Ir3Rh2 (space group No. 139)
functional: r²SCAN
interband ε_2 at 0.5 eV: 124
interband ε_2 at 0.75 eV: 72
interband ε_2 at 1 eV: 53
interband ε_2 at 1.25 eV: 45
interband ε_2 at 1.5 eV: 40
interband ε_2 at 2 eV: 38

AuInTm (space group No. 189)
functional: r²SCAN
interband ε_2 at 0.5 eV: 11
interband ε_2 at 0.75 eV: 8.8
interband ε_2 at 1 eV: 26
interband ε_2 at 1.25 eV: 41
interband ε_2 at 1.5 eV: 41
interband ε_2 at 2 eV: 19

Pd4PtIn (space group Cmmm)
functional: r²SCAN
interband ε_2 at 0.5 eV: 81
interband ε_2 at 0.75 eV: 57
interband ε_2 at 1 eV: 49
interband ε_2 at 1.25 eV: 40
interband ε_2 at 1.5 eV: 31
interband ε_2 at 2 eV: 18

SeSn2Te2 (space group No. 166)
functional: r2SCAN+rVV10
interband ε_2 at 3 eV: 18
interband ε_2 at 5 eV: 7.6

PdPt8B5 (space group C2/m)
functional: r²SCAN
interband ε_2 at 0.5 eV: 69
interband ε_2 at 0.75 eV: 55
interband ε_2 at 1 eV: 38
interband ε_2 at 1.25 eV: 28
interband ε_2 at 1.5 eV: 24
interband ε_2 at 2 eV: 17

Ba2InMg (space group No. 225)
functional: r²SCAN
interband ε_2 at 3 eV: 4.2
interband ε_2 at 5 eV: 3.2

GaInLa2Ni4 (space group No. 164)
functional: r²SCAN
interband ε_2 at 0.5 eV: 45
interband ε_2 at 0.75 eV: 27
interband ε_2 at 1 eV: 24
interband ε_2 at 1.25 eV: 20
interband ε_2 at 1.5 eV: 16
interband ε_2 at 2 eV: 18

CoCrMn2N (space group No. 123)
functional: r²SCAN
interband ε_2 at 3 eV: 13
interband ε_2 at 5 eV: 7.1

TiIrZn2 (space group Pmmn)
functional: r²SCAN
interband ε_2 at 3 eV: 18
interband ε_2 at 5 eV: 9.2

AlGeNa (space group No. 129)
functional: r²SCAN
interband ε_2 at 3 eV: 34
interband ε_2 at 5 eV: 11

Ir7Y3Zn2 (space group No. 166)
functional: r²SCAN
interband ε_2 at 0.5 eV: 91
interband ε_2 at 0.75 eV: 56
interband ε_2 at 1 eV: 54
interband ε_2 at 1.25 eV: 45
interband ε_2 at 1.5 eV: 43
interband ε_2 at 2 eV: 27

Al3La2PdPt4 (space group No. 115)
functional: r²SCAN
interband ε_2 at 3 eV: 11
interband ε_2 at 5 eV: 8.4

MgPrPt (space group No. 189)
functional: r²SCAN
interband ε_2 at 3 eV: 7.1
interband ε_2 at 5 eV: 7.2

AuMgRhSc (space group No. 216)
functional: r²SCAN
interband ε_2 at 0.5 eV: 75
interband ε_2 at 0.75 eV: 25
interband ε_2 at 1 eV: 9.1
interband ε_2 at 1.25 eV: 6.4
interband ε_2 at 1.5 eV: 7.4
interband ε_2 at 2 eV: 5.9

NbSn2Ti5 (space group No. 115)
functional: r²SCAN
interband ε_2 at 3 eV: 15
interband ε_2 at 5 eV: 7.7

Al2LaPd (space group No. 63)
functional: r²SCAN
interband ε_2 at 0.5 eV: 43
interband ε_2 at 0.75 eV: 41
interband ε_2 at 1 eV: 36
interband ε_2 at 1.25 eV: 26
interband ε_2 at 1.5 eV: 19
interband ε_2 at 2 eV: 13

Ca2CuNi (space group No. 38)
functional: r²SCAN
interband ε_2 at 3 eV: 8.6
interband ε_2 at 5 eV: 3.0

Ba3Zn8 (space group No. 71)
functional: r²SCAN
interband ε_2 at 3 eV: 5.8
interband ε_2 at 5 eV: 3.7

MgNiZn (space group No. 74)
functional: r²SCAN
interband ε_2 at 0.5 eV: 83
interband ε_2 at 0.75 eV: 43
interband ε_2 at 1 eV: 22
interband ε_2 at 1.25 eV: 17
interband ε_2 at 1.5 eV: 14
interband ε_2 at 2 eV: 15

Cu2La3Y (space group No. 26)
functional: r²SCAN
interband ε_2 at 3 eV: 8.4
interband ε_2 at 5 eV: 6.0

La2Ir4GaGe3 (space group P-4m2)
functional: r²SCAN
interband ε_2 at 0.5 eV: 36
interband ε_2 at 0.75 eV: 37
interband ε_2 at 1 eV: 34
interband ε_2 at 1.25 eV: 27
interband ε_2 at 1.5 eV: 24
interband ε_2 at 2 eV: 17

Ba2In5Mg12 (space group No. 166)
functional: r²SCAN
interband ε_2 at 3 eV: 7.8
interband ε_2 at 5 eV: 1.9

Al5Ni2Y (space group No. 71)
functional: r²SCAN
interband ε_2 at 3 eV: 15
interband ε_2 at 5 eV: 8.5

CuPtSn2Zn3 (space group No. 194)
functional: r²SCAN
interband ε_2 at 0.5 eV: 54
interband ε_2 at 0.75 eV: 34
interband ε_2 at 1 eV: 30
interband ε_2 at 1.25 eV: 32
interband ε_2 at 1.5 eV: 41
interband ε_2 at 2 eV: 29

HTl2Zr6 (space group No. 225)
functional: r²SCAN
interband ε_2 at 0.5 eV: 72
interband ε_2 at 0.75 eV: 61
interband ε_2 at 1 eV: 47
interband ε_2 at 1.25 eV: 37
interband ε_2 at 1.5 eV: 30
interband ε_2 at 2 eV: 20

GaLaMg (space group No. 62)
functional: r²SCAN
interband ε_2 at 3 eV: 10
interband ε_2 at 5 eV: 7.0

Ba2NiO4 (space group No. 139)
functional: r2SCAN+U
interband ε_2 at 3 eV: 2.6
interband ε_2 at 5 eV: 0.65

GdNi2 (space group Fd-3m)
functional: r²SCAN
interband ε_2 at 3 eV: 17
interband ε_2 at 5 eV: 7.4

GdCu2Si2 (space group I4/mmm)
functional: r²SCAN
interband ε_2 at 3 eV: 14
interband ε_2 at 5 eV: 9.9

Ru3Ta (space group No. 44)
functional: r²SCAN
interband ε_2 at 3 eV: 25
interband ε_2 at 5 eV: 15

NiZn5 (space group No. 38)
functional: r²SCAN
interband ε_2 at 0.5 eV: 68
interband ε_2 at 0.75 eV: 40
interband ε_2 at 1 eV: 24
interband ε_2 at 1.25 eV: 14
interband ε_2 at 1.5 eV: 13
interband ε_2 at 2 eV: 24

Ag2Pd3Sn (space group No. 65)
functional: r²SCAN
interband ε_2 at 3 eV: 8.7
interband ε_2 at 5 eV: 5.7